{"compound": "NdPd2Si2", "space_group": "I4/mmm", "method": "r²SCAN", "ε_1 at 633 nm": -4.2, "imaginary part of the dielectric constant at a wavelength of 633 nm": 9.2}
{"compound": "ZrNi₆Si₄", "space_group": "P-6m2, No. 187", "method": "r²SCAN", "ε_1 at 633 nm": 4.6, "imaginary part of the dielectric constant at a wavelength of 633 nm": 19}
{"compound": "Sr₃Ir₄Sn₄", "space_group": "I-43m, No. 217", "method": "r²SCAN", "ε_1 at 633 nm": 6.0, "imaginary part of the dielectric constant at a wavelength of 633 nm": 13}
{"compound": "Sc₂MgH₂", "space_group": "I4/mmm, No. 139", "method": "r²SCAN", "ε_1 at 633 nm": -6.6, "imaginary part of the dielectric constant at a wavelength of 633 nm": 19}
{"compound": "Nb₅VMo₆", "space_group": "Immm, No. 71", "method": "r²SCAN", "ε_1 at 633 nm": -2.3, "imaginary part of the dielectric constant at a wavelength of 633 nm": 22}
{"compound": "AgCu₂SiSe₄", "space_group": "I-42m, No. 121", "method": "r²SCAN", "ε_1 at 633 nm": 4.5, "imaginary part of the dielectric constant at a wavelength of 633 nm": 0.52}
{"compound": "CoPtSi4", "space_group": "R-3m", "method": "r²SCAN", "ε_1 at 633 nm": 3.0, "imaginary part of the dielectric constant at a wavelength of 633 nm": 8.6}
{"compound": "Ca₂NbPt₄Ge₃", "space_group": "P-4m2, No. 115", "method": "r²SCAN", "ε_1 at 633 nm": 4.3, "imaginary part of the dielectric constant at a wavelength of 633 nm": 17}
{"compound": "Ba2Pd6GaP", "space_group": "R-3m", "method": "r²SCAN", "ε_1 at 633 nm": 2.9, "imaginary part of the dielectric constant at a wavelength of 633 nm": 16}
{"compound": "Sc₂ZrN₃", "space_group": "Immm, No. 71", "method": "r²SCAN", "ε_1 at 633 nm": -0.77, "imaginary part of the dielectric constant at a wavelength of 633 nm": 0.64}
{"compound": "Y3CuS", "space_group": "Pnma", "method": "r²SCAN", "ε_1 at 633 nm": -3.0, "imaginary part of the dielectric constant at a wavelength of 633 nm": 12}
{"compound": "Ba₂Pd₃ZnGa₄", "space_group": "P-4m2, No. 115", "method": "r²SCAN", "ε_1 at 633 nm": -11, "imaginary part of the dielectric constant at a wavelength of 633 nm": 17}